DFT results

Crystal	System	Theory	Remark	Result
reaction NbBr2* + H* → NbBr* + HBr* on Si-terminated NbSi2(10-12)	-	rev-vdW-DF2	this method puts whole depositions too far uphill; the surface itself rearranges	surface reaction energy ΔE, each adsorbate in its own cell 1.75 eV
CH3CHI* → CH3CH* + I* on Cu(111)	-	RPBE//rev-vdW-DF2	not checked against measurements	surface reaction energy ΔE, each adsorbate in its own cell -0.68 eV
H-Si(111) surface with each top Si atom singly terminated	etch step (*Si)GeH(OH)2 → *Si(OH) + GeH(OH)(g) (GeH(OH) leaving), cell area 1.15 nm²	r2SCAN+rVV10	this method missed its lab check on desorption	reaction energy to separated products 1.19 eV
elementary reaction Ta(CH3CH(CH2)CH3)Br4* → TaBr4* + CH3CH(CH2)CH3* on the Al termination of Al3Ta(110)	-	RPBE//rev-vdW-DF2	this method puts whole depositions too far uphill	surface reaction energy ΔE, each adsorbate in its own cell -1.16 eV
amorphous Si3N4 with 4.3 NH2 and 4.3 NH per 100 Å² of surface	reaction N-H* + Hf(NMe2)4 → N-Hf(NMe2)3* + HNMe2 (Hf(NMe2)4 = tetrakis(dimethylamido)hafnium) at a full inhibitor layer of trichloro(propyl)silane (bound by Si(nPr)Cl3 + H* → SiC3H7Cl2* + HCl; 2.6 per nm²), surface cell area 1.16 nm²	optB88-vdW//r2SCAN+rVV10	not checked against measurements; its edge-sharing tetrahedra may be unusually reactive; one patch of a glass that a learned potential made; the slab has a lower form	energy of the adsorbed products relative to the separated reactants 0.92 eV
fluorinated α-Al2O3(0001), with 15.3 F per nm²	ligand transfer F* + AlCl(CH3)2 → Cl* + AlF(CH3)2, which hands Cl to a top Al atom (originally bonded to 3 O and 3 F; already with 2 Cl in place of as many F), 1.37 nm² cell	r2SCAN+rVV10	not checked against measurements; a surface atom is also pulled from its site; the product has a lower form	energy change of reaction, separated reactants to products after desorption 1.83 eV; reaction energy of the product desorption step 1.65 eV
reaction AlH(EtCp)* → AlH* + (EtCp)* on Al/Co-terminated CoAl(110)	-	r2SCAN+rVV10//rev-vdW-DF2	this method puts whole depositions too far uphill; the slab's lower magnetic state isn't used	surface reaction energy ΔE, each adsorbate in its own cell 0.24 eV
fragmentation of surface-bound Ir(cyclo[CCHCHCHCH]) into Ir and cyclo[CCHCHCHCH] adsorbates on the (110) face of IrAl (Al/Ir-terminated)	-	optB88-vdW//rev-vdW-DF2	this method puts whole depositions too far uphill	surface reaction energy ΔE, each adsorbate in its own cell 1.07 eV
reaction Mo(N(CH3)2)4* + O* → Mo(CH3NCH2)(N(CH3)2)3* + OH* on Mo(321)	-	optB88-vdW//rev-vdW-DF2	this method puts whole depositions too far uphill	surface reaction energy ΔE, each adsorbate in its own cell -0.03 eV
reaction Ni(tmeda)Cl* → Ni(tmeda)* + Cl* on Ni-terminated δ-Ni2Si(100) (axes b < a < c)	tmeda: tetramethylethylenediamine	optB88-vdW//rev-vdW-DF2	this method puts whole depositions too far uphill	surface reaction energy ΔE, each adsorbate in its own cell -0.50 eV
vitreous Zn2SiO4	reaction Si-O + H2O → Si-OH + H-O of one molecule with one Si-O bond, one typical bond, r(Si–O) = 1.65 Å, CN(attacked Si) = 4 O, CN(leaving O) = 1 Si + 2 Zn, θ at O = 117°, 134° relative to the bond	r2SCAN+rVV10	this method missed its lab check on reaction energies; a learned potential made the glass; other bonds change too; the search is unsure in glasses with a metal	reaction energy relative to the gas-phase molecule and the pristine glass (negative = exothermic) 0.31 eV
scission of surface-bound CHNH2 into surface-bound NH2 and CH on Pt(111)	-	RPBE//rev-vdW-DF2	not checked against measurements	surface reaction energy ΔE, each adsorbate in its own cell -0.04 eV
AlHCl* → AlCl* + H* on W(110)	-	RPBE//rev-vdW-DF2	this method puts whole depositions too far uphill	surface reaction energy ΔE, each adsorbate in its own cell -0.16 eV
the reaction Ru(chd)(CO)2* → Ru(chd)(CO)* + CO* on Al-terminated RuAl(100)	chd: 1,3-cyclohexadiene	r2SCAN+rVV10//rev-vdW-DF2	this method puts whole depositions too far uphill	surface reaction energy ΔE, each adsorbate in its own cell 0.51 eV
CHNH2* dissociation to CHNH* and H* on C54-phase TiSi2(131) with mixed Si/Ti termination (indexed with a < b < c)	-	RPBE//rev-vdW-DF2	not checked against measurements	surface reaction energy ΔE, each adsorbate in its own cell -0.01 eV
a-TiO2 with an OH site density of 4.1 sites/nm²	reaction [C5H7O2]* + Ru(tmm)(CO)3 → [C5H7O2]Ru(tmm)(CO)2* + CO (Ru(tmm)(CO)3 = tricarbonyl(trimethylenemethane)ruthenium) at a full inhibitor layer of acetylacetone (enol) (bound by Hacac + OH* → C5H7O2* + H2O; 2.0 per nm²), less one molecule per cell,, surface cell area 1.46 nm²	HSE06-D3(BJ)//r2SCAN+rVV10	not checked against measurements; one patch of a glass that a learned potential made	energy of the adsorbed products relative to the separated reactants 0.89 eV; ΔEr for non-interacting reactants going to non-interacting products 1.11 eV
F/Si0.5Ge0.5(100)-(2×1) at a coverage of one F on each dimer atom	etch step H(g) → H (on the site's neighbour Si), with the surface's Ge-Si parted (the first reaction of H• near the Si-Si back bond of (*GeF)(*Si)2SiF), at a site with one Si that starts bonded to Si at 2.35, Ge at 2.40, Ge at 2.40 and Ge at 2.40 Å, 1.22 nm² cell	HSE06-D3(BJ)//r2SCAN+rVV10 with a ωB97M-V cluster correction	not checked against measurements; one random arrangement of the alloy	reaction energy from separated reactants to product -1.18 eV
cyclo[CH(SiCl3)CHCHCHCH]* -> (Cp)* + SiCl3* on Co/Si-terminated CoSi2(110)	-	optB88-vdW//rev-vdW-DF2	not checked against measurements	surface reaction energy ΔE, each adsorbate in its own cell -0.39 eV
reaction Ni(EtCp)* → Ni(cyclo[C(CHCH3)CHCHCHCH])* + H* on Ni/Si-terminated NiSi(111)	-	r2SCAN+rVV10//rev-vdW-DF2	this method puts whole depositions too far uphill	surface reaction energy ΔE, each adsorbate in its own cell -0.82 eV
Ru(0001) (clean surface)	reaction Hf(OiPr)4 → C12H27HfO4* + H* (by C-H scission; Hf(OiPr)4 = tetraisopropoxohafnium), surface cell area 1.57 nm²	optB88-vdW//r2SCAN+rVV10	not checked against measurements	energy of the adsorbed products relative to the separated reactants -2.91 eV
the reaction CHCHCHCHCHO* → CCHCHCHCHO* + H* on Ni(111)	-	r2SCAN+rVV10//rev-vdW-DF2	not checked against measurements	surface reaction energy ΔE, each adsorbate in its own cell 0.07 eV
reaction Ir(EtCp)* + O* → Ir(cyclo[C(CHCH3)CHCHCHCH])* + OH* on Ir(111)	-	rev-vdW-DF2	this method puts whole depositions too far uphill	surface reaction energy ΔE, each adsorbate in its own cell 0.42 eV
the reaction Al(CH3CH(CH2)CH3)2(dmap)* → Al(CH3CH(CH2)CH3)(dmap)* + CH3CH(CH2)CH3* on Al-terminated θ-CuAl2(001)	dmap: 1-dimethylamino-2-propoxide	RPBE//rev-vdW-DF2	this method puts whole depositions too far uphill	surface reaction energy ΔE, each adsorbate in its own cell -0.73 eV
CH3CHCH* → CH3CCH* + H* on Rh(111)	-	r2SCAN+rVV10//rev-vdW-DF2	not checked against measurements; the slab's lower magnetic state isn't used	surface reaction energy ΔE, each adsorbate in its own cell -0.50 eV